Computed values

[DFT (PBEsol)] MgLaNi2Si2 (space group P-3m1): heat of formation = -0.65 eV atom⁻¹
[SCAN] trigonal Hf3ZrSn2C2 (space group No. 156) (remark: doubtful: it includes the strain energy of another functional's geometry): heat of formation = -0.87 eV atom⁻¹
[DFT (r2SCAN)] cubic Ge3P4 (space group No. 215): heat of formation = 0.03 eV atom⁻¹
[vdW-DF-cx] cubic LiYPtPb (space group No. 216): heat of formation = -0.74 eV atom⁻¹